Simulation summary

formula & system & theory & result \\
\hline
Al substitution for Si at the (112)[1$\bar{1}$0] symmetric tilt GB in C11b-type WSi$_{2}$ & site of lowest segregation energy, one solute atom per 0.82 nm² & r²SCAN & shortest Al–Si interatomic distance involving the solute 2.59 Å; shortest Al–W interatomic distance involving the solute 2.64 Å; Bader charge of solute Al 2.03 e; Al solute Voronoi volume 13.9 Å³ \\
Al substituting for Mo at the (114)[1-10] symmetric tilt grain boundary in C11b MoSi2 & most stable site, one solute atom per 0.81 nm² & r²SCAN & shortest Al–Si interatomic distance involving the solute 2.48 Å; shortest Al–Mo interatomic distance involving the solute 2.95 Å; Bader charge of solute Al 1.87 e; Al solute Voronoi volume 15.5 Å³ \\